| Formula | Space group | Case | Method | Computed direct band gap [eV] |
|---|---|---|---|---|
| Ge1 S2 Sb2 Te2 | R3m | +2% (0001) biaxial strain | HSE06 | 0.830 |
| Ag1 F2 Li1 | R-3m | uniaxial strain ε = -3% along [1-100] | PBE | 2.999 |
| Ge3 In4 O14 Si1 | R-3m | uniaxial strain ε = -3% along [1-100] | HSE06@PBE | 2.855 |
| Pb3HfTi2O9 | Cmmm | - | PBEsol+U | 2.399 |